Computed values

formula  case  method  remark  result
MoCl5 adsorbed on bare β-Si3N4(0001)  coverage 0.67 per nm², intact  rev-vdW-DF2//r2SCAN+rVV10  not checked against measurements; partly dissociated, with a bond stretched by over 18%; the gap nearly closes, so it's sensitive to the cell and method; the surface is metastable, as it has a lower form; at best metastable, as a reacted form is lower in r2SCAN+rVV10  E_ad (negative values indicate attraction to the surface) -2.76 eV
N₂H₄ on ruthenium(10-15) with a Me-amd precoverage of 2.4 per nm²  1.69 nm² cell, Me-amd: N,N'-dimethylacetamidinate  r2SCAN+rVV10//rev-vdW-DF2  the same calculation in rev-vdW-DF2 missed its lab check on clean surfaces  adsorption energy, with more negative values meaning stronger binding -1.61 eV